First-principles data

Al(CH₃)₂ adsorbed on (110)-oriented, Al/Ir-terminated IrAl after prior adsorption of 9.8 F atoms per nm², simulation cell of 1.02 nm² in the surface plane / rev-vdW-DF2 (remark: this method missed its lab check on clean surfaces; the surface itself rearranges; an adsorbed state may be short-lived; the layer has a lower arrangement that the search missed; the search may have missed a lower arrangement of the layer; may include a further rebuilding of the surface) / formation energy (against Al(s), CH4(g) and H2(g)): -1.51 eV
interstitial chlorine in amorphous Ga₂O₃, site where it sits as a chloride ion in charge state -1, Cl bonded to two Ga atoms at 2.37 and 2.46 Å, E_F at the CBM, relative to ½Cl₂ / HISS (remark: a learned potential made the glass; not checked against measurements; one site in one model; includes a lasting rearrangement of the glass) / formation energy (charge -1): -1.98 eV